First-principles data

lanthanum yttrium oxide LaYO3 (P3m1), -2.4% biaxial strain in the (0001) plane by PET-OMat-S (machine-learned potential) -> strain energy 14.09 meV atom⁻¹, mean biaxial stress (tension positive) -6.288 GPa